DFT results

formula  symmetry  theory  volume [Å³/atom]
orthorhombic Mg<sub>3</sub>K<sub>2</sub>SiP<sub>4</sub>  C222, #21  HSE06  24.5